Compound; Case; Method; Gain in phonon thermal conductivity at 300 K when every element is monoisotopic, calculated with PBEsol [%]
delafossite copper gallium oxide; temperature: 300; PBEsol; 1.7